crystal  space group  system  theory  remark  result
BaHOI  P63mc  -  DFT-PBEsol  -  directionally averaged hole effective mass (harmonic mean) 1.058 m₀; modulus of rigidity (Hill average) 7.80 GPa; polycrystalline Young's modulus (Hill) 21.44 GPa; elastic stiffness constant C11 47.53 GPa; elastic stiffness constant C12 24.09 GPa
C14H12Br4  P-1  under 0.5 GPa pressure  rVV10  -  directionally averaged hole effective mass (harmonic mean) 1.375 m₀
Cd3HgS4 (cadmium mercury sulfide)  Amm2  +1.5% biaxial strain parallel to (010)  DFT-PBEsol  -  directionally averaged hole effective mass (harmonic mean) 0.305 m₀; 50th-percentile optical transition energy 4.636 eV; strain energy per atom 2.673 meV/atom; mean in-plane stress (negative in compression) 1.159 GPa
MgSn2S2Se  I4mm  -  DFT-r2SCAN  -  directionally averaged hole effective mass (harmonic mean) 0.147 m₀
BeHg3S4 (beryllium mercury sulfide)  P-43m  -  DFT-PBEsol  -  directionally averaged hole effective mass (harmonic mean) 0.866 m₀; modulus of rigidity (Hill average) 22.95 GPa; polycrystalline Young's modulus (Hill) 61.87 GPa; elastic stiffness constant C11 86.24 GPa; elastic stiffness constant C12 58.69 GPa
SnS2  Fd-3m  +3.6% shear strain between [001] and [110]  DFT-PBEsol  -  directionally averaged hole effective mass (harmonic mean) 0.764 m₀; strain energy per atom 3.255 meV/atom; shearing stress 1.252 GPa
KGaSe2 (potassium gallium selenide)  I-42d  lattice fixed to that of KInSe2  MS2  -  directionally averaged hole effective mass (harmonic mean) 0.776 m₀
RbKAuP  P21/m  -  DFT (LDA)  doubtful  directionally averaged hole effective mass (harmonic mean) 1.280 m₀